Computed values

Formula, Space group, Case, Functional, Remark, Formation enthalpy [eV per atom], observed
Al₆Ga₂Te₂Se₃S₃, P3m1, -, PET-OMat-S+D3(BJ) (machine-learned potential), -, -0.6, -
gallium aluminum phosphide Ga₅AlP₆, Pm, -, PET-OMat-S (machine-learned potential), -, -0.5, -
SiSe₂, Fdd2, -, PBE, doubtful: it includes the strain energy of another functional's geometry, -0.4, "SiSe2 (phase not stated): formation enthalpy -177.6 kJ/mol, or -0.6136 eV/atom (single crystal, 298.15 K, fluorine combustion calorimetry)"
intermetallic Pt₂Ga₃, P3̄m1, -, optB88-vdW, doubtful: it includes the strain energy of another functional's geometry, -0.5, -
zirconium molybdenum nitride ZrMo₂N₃, Cmc2₁, -, PBEsol, -, -1.0, -
In₃AlGaP₃As₂, Cm, -, PET-MAD-S 1.6 (machine-learned potential), -, -0.4, -
Si3CGe2, I-4m2, -, MACE-MPA-0 (machine-learned potential), doubtful: it relaxed to a cell whose proportions differ from the given one's by over 8%, 0.2, -
vanadium tungsten silicide VWSi₄, Cmmm, -, vdW-DF-cx, doubtful: it includes the strain energy of another functional's geometry, -0.4, -
niobium oxide Nb₂O₅, Pbam, -, PBE, -, -2.6, Nb2O5 (phase not stated): formation enthalpy -463.2 kcal/mol (298 K)
calcium yttrium telluride CaY₂Te₄, P2/m, -, PBEsol, -, -1.5, -
TaNbP2, Pc, -, PW91, doubtful: it includes the strain energy of another functional's geometry, -1.0, -
W₃SSe₅, -, isolated sheet, PBEsol, doubtful: it includes the strain energy of another functional's geometry, -0.6, -
KRbLa₂Sn₄O₁₂, I4/mmm, -, PBE, -, -2.1, -
Cd3HgTeS3, Cm, -, PBEsol+D3(BJ), doubtful: it includes the strain energy of another functional's geometry, -0.4, -
HfSnS₂Se₂, Pm, -, PBE+D3(BJ), -, -0.9, -
hafnium zirconium selenide Hf₃ZrSe₈, P2/m, -, PBE, doubtful: it includes the strain energy of another functional's geometry, -1.3, -
Ti3CN2, P21/m, -, PBEsol, -, -1.6, -
lithium magnesium cobalt phosphide LiMgCo₁₂P₈, P6̄m2, -, PET-OMat-S (machine-learned potential), -, -0.7, -
inverse spinel Cd2SnO4, Imma, -, SevenNet-0 (machine-learned potential), -, -1.4, -
CrB4, Pnnm, -, r²SCAN, doubtful: it includes the strain energy of another functional's geometry, -0.3, -
Cs₃Mg₃BrCl₈, Cm, -, SevenNet-0 (machine-learned potential), -, -2.0, -
magnesium mercury zinc oxide MgHgZn₂O₄, P3m1, -, MACE-MPA-0 (machine-learned potential), -, -1.5, -
beta-GaSe, P63/mmc, -, LDA, doubtful: it includes the strain energy of another functional's geometry, -0.5, GaSe (phase not stated): formation enthalpy -38 kcal/mol (298 K)
HfSTe, P3m1, "isolated sheet, 1 layer", PET-OMAD-S (machine-learned potential), doubtful: it includes the strain energy of another functional's geometry, -1.2, -